crystal; space group; case; functional; 1D u_rms(Na) at 298 K (r2SCAN) [Å]
NaAlSe2; I4/mcm, no. 140; element: Na; r2SCAN, harmonic; 0.217